First-principles data

When the (100) surface of TiRh5Zn2 [I4/mmm] (5.9 Å film) is calculated with HSE06, the near-Fermi-level density of states (DOS, window half-width ≈ 0.2 eV) is 0.711 states/eV per atom.

We ran PBEsol on the SnCuPd(001) surface [I4/mmm] (13.5-Å-thick slab) and found that its theoretical band gap is 0.00 eV.

We ran HSE06 on Ga₄BAs₅ [R3m] and found that its theoretical largest energy gap near the Fermi level is 0.675 eV and its theoretical ε(lowest unoccupied) − ε(highest occupied) is 0.675 eV.

When Ti2ZrMoC4 [R3m] is calculated with PET-OMAD-S (machine-learned potential), the cell volume per atom is 10.6 A^3/atom.